According to r2SCAN, HfULiS₄ in Imma has an enthalpy of formation of -1.78 eV atom⁻¹.

At the r2SCAN level, InAgLa in P-62m shows a volume-normalised absorption cross-section of a small spherical particle in water over 400–700 nm of 18 μm²/μm³ and a volume-normalised absorption cross-section of a small spherical particle in water over 700–1350 nm of 4.7 μm²/μm³.

At the r2SCAN level, Sn₃Nb in Imm2 shows a ⟨q_Bader⟩(Nb) of 0.68 e and a ⟨q_Bader⟩(Sn) of -0.23 e.

According to r2SCAN, GaPd₂Mg₂Sc₅ in P4/mbm has a N(EF) of 0.79 per eV per atom.

According to r2SCAN, RbSO₃F in Pnma has an enthalpy of formation of -1.98 eV atom⁻¹.

According to r²SCAN+rVV10 shifted to the HSE06 gap, BiTlP₂Se₆ in P2₁/c has a static index of refraction (electronic only) of 3.07, an ion-clamped dielectric constant of 9.42, an index of refraction n for 589 nm light of 3.66, a static electronic birefringence of 0.089, a birefringence at 589 nm of 0.073 and a direct-transition absorption onset at α = 1 × 10⁴ cm⁻¹ of 2.08 eV.

According to r2SCAN, HfNb2Mn in Immm has a magnitude of CQ(Nb) of 25.9 MHz, a highest-frequency Nb NQR line of 4.16 MHz, a Vzz at the Mn nucleus of 0.96 ×10²¹ V/m², an asymmetry parameter η of the Mn EFG tensor of 0.17, a magnitude of CQ(Mn) of 7.65 MHz and a highest-frequency Mn NQR line of 2.28 MHz.

According to HSE06, Be₂NaK₃F₈ in P-3m1 has a calculated minimum direct band gap of 9.34 eV and a calculated energy gap including spin-orbit interaction of 9.27 eV.

According to r2SCAN, CrCuBaS₃ in Cmcm has an elastic constant C11 of 141 GPa, an elastic constant C12 of 47.2 GPa, an elastic constant C13 of 30.6 GPa, an elastic constant C22 of 108 GPa, an elastic constant C23 of 37.4 GPa and an elastic constant C33 of 140 GPa.

At the r2SCAN level, Ag3Zn2Ga4 in P3m1 shows an enthalpy of formation of 0.08 eV atom⁻¹.

At the r2SCAN level, PtHf₃N in Cmcm shows an intensity reflection coefficient at 450 nm of 47 %, an intensity reflection coefficient at 550 nm of 51 %, an intensity reflection coefficient at 633 nm of 53 % and an intensity reflection coefficient at 650 nm of 54 %.

According to r²SCAN+rVV10, Y₆P₂Te₃S in C2/m has a ρλ figure of merit along the worst transport axis of 48.1 ×10⁻¹⁶ Ω m².